DFT results

r2SCAN+rVV10 gives triclinic C12H18Cl2N2O2 in #2 a C24 of 0.0 GPa, a C25 of 0.6 GPa, a C26 of -1.7 GPa, a C34 of -3.5 GPa, a C35 of 3.5 GPa and a C36 of -5.3 GPa.
r²SCAN predicts that tetragonal Nb2Si in #140 has a C11 of 317 GPa, a C12 of 137 GPa, a C13 of 147 GPa, a C33 of 303 GPa, a C44 of 128 GPa and a C66 of 124 GPa.
r2SCAN+rVV10 gives monoclinic Rb2Nb3Cl9 in #12 a C44 of 2.2 GPa, a C55 of 6.0 GPa, a C66 of 5.3 GPa, a C15 of 2.6 GPa, a C25 of -2.1 GPa and a C35 of 2.1 GPa.
r²SCAN predicts that tetragonal BaNi4Si4 in #87 has a C16 of -31.0 GPa.
r²SCAN predicts that tetragonal V3WCr2 in #123 has a C11 of 313 GPa, a C12 of 71.0 GPa, a C13 of 94.7 GPa, a C33 of 304 GPa, a C44 of 47.9 GPa and a C66 of 52.2 GPa.
r2SCAN+rVV10 predicts that CsCeS2F in P21/m has a C46 of 2.8 GPa.
r²SCAN gives trigonal FePt2O6 in #162 a C11 of 347 GPa, a C12 of 174 GPa, a C13 of 147 GPa, a C33 of 202 GPa, a C44 of 96.7 GPa and a C15 of -24.5 GPa.
r²SCAN gives La3PdAl3Si2 in P-62m a C11 of 93.2 GPa, a C12 of 64.1 GPa, a C13 of 58.7 GPa, a C33 of 156 GPa and a C44 of 73.7 GPa.
r²SCAN gives monoclinic MgNiAl3 in #11 a C46 of -0.6 GPa.
r²SCAN predicts that Li4Ba3Sn8 in C2/m has a C44 of 25.7 GPa, a C55 of 20.5 GPa, a C66 of 16.3 GPa, a C15 of 3.6 GPa, a C25 of -0.8 GPa and a C35 of -4.2 GPa.
r2SCAN+rVV10 predicts that monoclinic Ba2SrLaSe4 in #10 has a C11 of 84.8 GPa, a C12 of 25.9 GPa, a C13 of 37.2 GPa, a C22 of 85.8 GPa, a C23 of 38.3 GPa and a C33 of 77.8 GPa.
r2SCAN+rVV10 gives triclinic C12H28N6NiS2 in #2 a C45 of 2.6 GPa, a C46 of -1.3 GPa and a C56 of -1.2 GPa.
r2SCAN+U predicts that Be3Fe4Si3O12Se in P2 has a C11 of 176 GPa, a C12 of 102 GPa, a C13 of 102 GPa, a C22 of 179 GPa, a C23 of 103 GPa and a C33 of 178 GPa.
r²SCAN predicts that tetragonal Ag4SnSe5 in #87 has a C11 of 92.0 GPa, a C12 of 38.2 GPa, a C13 of 46.6 GPa, a C33 of 128 GPa, a C44 of 18.7 GPa and a C66 of 26.5 GPa.
r²SCAN predicts that orthorhombic AgPtSbS3 in #19 has a C44 of 7.4 GPa, a C55 of 10.6 GPa and a C66 of 16.0 GPa.
r²SCAN gives monoclinic AgCuGaF6 in #15 a C44 of 15.3 GPa, a C55 of 14.8 GPa, a C66 of 19.4 GPa, a C15 of 4.2 GPa, a C25 of -9.8 GPa and a C35 of -1.1 GPa.